hydroxyl-covered monoclinic HfO2(-111) with OH densities of 2.3 nm⁻² (terminal) and 2.3 nm⁻² (bridging), surface Hf atom (bonded to 6 O, and to F of the adsorbate; 1.6 Å below the adsorbate-free surface's top heavy atom; one of 2 alike) beside intact adsorbed MoF6, θ = 0.76 nm⁻²
functional: r²SCAN+rVV10
remark: partly dissociated, with a bond stretched by over 18%
shortest bond length Hf-O: 2.01 Å
longest bond length Hf-O: 2.26 Å
bond length Hf-F (to the adsorbate): 2.08 Å